Simulation summary

Formula & Space group & Case & Functional & Remark & Result \\
\hline
hydrophilite (CaCl$_2$) & - & - & GGA-PBEsol & - & mean nearest-neighbor separation 2.719 Å; average distance from Cl to its 3 nearest neighbors 2.721 Å \\
palladium nickel germanide PdNiGe$_2$ & Pmn2$_1$, no. 31 & (100) surface plane, film thickness 7.0 Å & GGA-PBEsol & - & mean nearest-neighbor separation 2.365 Å; z$_{max}$ − z$_{min}$ of the slab's atomic positions 5.262 Å; shortest interatomic distance d$_{min}$ 2.288 Å \\
scandium indium nitride Sc$_5$InN$_6$ & C2/m, no. 12 & (100) surface plane, film thickness 9.6 Å & GGA-PBE & - & mean nearest-neighbor separation 2.138 Å; z$_{max}$ − z$_{min}$ of the slab's atomic positions 8.126 Å; shortest interatomic distance d$_{min}$ 2.108 Å \\
AuAl & Pnma & (001) surface, 12.5 Å film & GGA-PBEsol & - & mean nearest-neighbor separation 2.577 Å; z$_{max}$ − z$_{min}$ of the slab's atomic positions 11.01 Å; shortest interatomic distance d$_{min}$ 2.545 Å \\
NbW2Si6 & C2/m & (100) surface, 12.0 Å film & GGA-PBE & - & mean nearest-neighbor separation 2.579 Å; z$_{max}$ − z$_{min}$ of the slab's atomic positions 10.42 Å; shortest interatomic distance d$_{min}$ 2.514 Å \\
Ga3Se2S & Cm & sheet, 2 layers & PBE+D3(BJ) & - & mean nearest-neighbor separation 2.417 Å; thickness d from the bottommost to the topmost atom 12.84 Å; mean interlayer distance 7.915 Å \\
RhWO$_2$S$_2$(010) surface & Cmmm, no. 65 & film thickness 12.0 Å & GGA-PBEsol & - & mean nearest-neighbor separation 2.109 Å; z$_{max}$ − z$_{min}$ of the slab's atomic positions 11.46 Å; shortest interatomic distance d$_{min}$ 2.015 Å \\
rock-salt MnO(001) surface & - & film thickness 8.7 Å & GGA-PBEsol & not the ground state & mean nearest-neighbor separation 2.170 Å; z$_{max}$ − z$_{min}$ of the slab's atomic positions 6.732 Å; shortest interatomic distance d$_{min}$ 2.170 Å \\
cadmium telluride CdTe & - & (110) surface plane, film thickness 11.7 Å & GGA-PBE & - & mean nearest-neighbor separation 2.815 Å; z$_{max}$ − z$_{min}$ of the slab's atomic positions 9.733 Å; shortest interatomic distance d$_{min}$ 2.792 Å \\
Bi$_3$Sb$_3$Se$_3$Te$_5$S & - & two-dimensional crystal & GGA-PBEsol & - & mean nearest-neighbor separation 2.903 Å; thickness d from the bottommost to the topmost atom 7.192 Å; lattice constant a 7.213 Å; average distance from Te to its 3 nearest neighbors 2.987 Å; average distance from S to its 3 nearest neighbors 2.718 Å \\
Pd & - & (001) film, about 14 Å thick, with Cu for the outermost Pd & GGA-PBE & - & mean nearest-neighbor separation 2.680 Å; thickness d from the bottommost to the topmost atom 11.33 Å; nearest-neighbour distance from a substitution site to the rest of the slab 2.599 Å \\
intermetallic FeCo$_2$ & - & (0001) surface slab, approx. thickness: 12 Å, orientation: {111} (parent cubic basis), substitution: Pt for outermost Co & GGA-PBEsol & - & mean nearest-neighbor separation 2.451 Å; thickness d from the bottommost to the topmost atom 10.62 Å; nearest-neighbour distance from a substitution site to the rest of the slab 2.666 Å \\
NbWS$_2$Se$_2$ & Cm, no. 8 & two-dimensional crystal, 1 layer thick & PBE+D3(BJ) & - & mean nearest-neighbor separation 2.464 Å; thickness d from the bottommost to the topmost atom 3.283 Å; lattice constant a 3.307 Å; lattice parameter b 5.736 Å \\
niobium carbide Nb$_2$C & P$\bar{3}$m1, no. 164 & (11$\bar{2}$0) surface plane, film thickness 7.8 Å & GGA-PBE & - & mean nearest-neighbor separation 2.122 Å; z$_{max}$ − z$_{min}$ of the slab's atomic positions 6.101 Å; shortest interatomic distance d$_{min}$ 2.085 Å \\
intermetallic AgCuSn(001) surface & I4/mmm, no. 139 & film thickness 6.3 Å & r²SCAN & - & mean nearest-neighbor separation 2.687 Å; z$_{max}$ − z$_{min}$ of the slab's atomic positions 3.502 Å; shortest interatomic distance d$_{min}$ 2.666 Å \\
Mo2C & Pbcn & (001) surface, 10.4 Å film & GGA-PBEsol & - & mean nearest-neighbor separation 2.070 Å; z$_{max}$ − z$_{min}$ of the slab's atomic positions 8.938 Å; shortest interatomic distance d$_{min}$ 2.032 Å \\
scandium cadmium indium oxide ScCdInO$_4$ & R3m, no. 160 & (11$\bar{2}$0) surface plane, film thickness 8.7 Å & GGA-PBE & - & mean nearest-neighbor separation 2.102 Å; z$_{max}$ − z$_{min}$ of the slab's atomic positions 7.505 Å; shortest interatomic distance d$_{min}$ 1.941 Å \\
hafnium zirconium nitride HfZr$_2$N$_3$ & Immm, no. 71 & (001) surface plane, film thickness 19.4 Å & GGA-PBE & - & mean nearest-neighbor separation 2.236 Å; z$_{max}$ − z$_{min}$ of the slab's atomic positions 17.58 Å; shortest interatomic distance d$_{min}$ 2.151 Å \\
intermetallic Ir$_3$Rh(010) surface & C2/m, no. 12 & film thickness 5.4 Å & GGA-PBEsol & - & mean nearest-neighbor separation 2.543 Å; z$_{max}$ − z$_{min}$ of the slab's atomic positions 3.991 Å; shortest interatomic distance d$_{min}$ 2.524 Å \\
platinum telluride PtTe & R$\bar{3}$m, no. 166 & two-dimensional crystal, 2 monolayers & r²SCAN+D3(BJ) & - & mean nearest-neighbor separation 2.598 Å; thickness d from the bottommost to the topmost atom 10.76 Å; mean interlayer distance 6.763 Å \\
V2CO2 & I-4m2 & sheet, 3 layers & PBE+D3(BJ) & - & mean nearest-neighbor separation 1.818 Å; thickness d from the bottommost to the topmost atom 16.77 Å; mean interlayer distance 6.290 Å \\
ordered ReSi$_{0.5}$Ge$_{0.5}$(100) surface & P2$_1$, no. 4 & film thickness 9.6 Å & GGA-PBEsol & - & mean nearest-neighbor separation 2.461 Å; z$_{max}$ − z$_{min}$ of the slab's atomic positions 8.582 Å; shortest interatomic distance d$_{min}$ 2.422 Å \\
wurtzite BP(10$\bar{1}$0) surface & P6$_3$mc, no. 186 & film thickness 13.8 Å & GGA-PBEsol & - & mean nearest-neighbor separation 1.920 Å; z$_{max}$ − z$_{min}$ of the slab's atomic positions 11.94 Å; shortest interatomic distance d$_{min}$ 1.825 Å \\
CuInSSe(11$\bar{2}$0) surface & P3m1, no. 156 & film thickness 6.0 Å & GGA-PBE & - & mean nearest-neighbor separation 2.384 Å; z$_{max}$ − z$_{min}$ of the slab's atomic positions 4.576 Å; shortest interatomic distance d$_{min}$ 2.312 Å \\
Cd2Hg2S3Se & P3m1 & (11-20) surface, 10.7 Å film & GGA-PBE & - & mean nearest-neighbor separation 2.500 Å; z$_{max}$ − z$_{min}$ of the slab's atomic positions 9.104 Å; shortest interatomic distance d$_{min}$ 2.359 Å \\
ordered Cd$_{0.5}$Hg$_{0.5}$Te(11$\bar{2}$0) surface & R3m, no. 160 & film thickness 6.9 Å & GGA-PBEsol & - & mean nearest-neighbor separation 2.773 Å; z$_{max}$ − z$_{min}$ of the slab's atomic positions 5.009 Å; shortest interatomic distance d$_{min}$ 2.758 Å \\
titanium molybdenum selenide TiMoSe$_4$ & Pmma, no. 51 & two-dimensional crystal, 3 monolayers & PBE+D3(BJ) & - & mean nearest-neighbor separation 2.531 Å; thickness d from the bottommost to the topmost atom 15.88 Å; mean interlayer distance 6.268 Å \\
SiC & P63/mmc & (10-10) surface, 5.0 Å film & GGA-PBE & - & mean nearest-neighbor separation 1.983 Å; z$_{max}$ − z$_{min}$ of the slab's atomic positions 3.912 Å; shortest interatomic distance d$_{min}$ 1.970 Å \\
B$_2$NP(11$\bar{2}$0) surface & R3m, no. 160 & film thickness 8.7 Å & GGA-PBE & - & mean nearest-neighbor separation 1.637 Å; z$_{max}$ − z$_{min}$ of the slab's atomic positions 8.136 Å; shortest interatomic distance d$_{min}$ 1.485 Å \\
Hg$_2$SiO$_4$ & Fddd, no. 70 & two-dimensional crystal, 2 monolayers & PBE+D3(BJ) & - & mean nearest-neighbor separation 1.753 Å; thickness d from the bottommost to the topmost atom 5.011 Å; mean interlayer distance 3.109 Å \\
nickel tin antimonide Ni$_3$Sn$_2$Sb$_2$ & C2/m, no. 12 & (001) surface plane, film thickness 5.0 Å & LDA & - & mean nearest-neighbor separation 2.534 Å; z$_{max}$ − z$_{min}$ of the slab's atomic positions 3.421 Å; shortest interatomic distance d$_{min}$ 2.523 Å \\
ordered Mo$_{0.75}$W$_{0.25}$Si$_2$(010) surface & Immm, no. 71 & film thickness 3.9 Å & GGA-PBE & - & mean nearest-neighbor separation 2.504 Å; z$_{max}$ − z$_{min}$ of the slab's atomic positions 2.475 Å; shortest interatomic distance d$_{min}$ 2.447 Å \\